First-principles data

compound & space group & functional & theoretical band gap [eV] \\
\hline
Ba$_3$AsP & P2$_1$/c, No. 14 & HSE06 & 1.01 \\